Computed values

Rh-Ni-Al compound RhNiAl<sub>2</sub> (space group P4/mmm), -2.4% biaxial strain in the (001) plane
functional: RPBE
DOS within ~0.2 eV of E<sub>F</sub>: 0.408 states/eV per atom
mean Fermi velocity ⟨v<sub>F</sub>⟩: 4.943 10⁵ m/s
strain energy: 6.946 meV atom⁻¹
mean in-plane stress (negative in compression): -3.635 GPa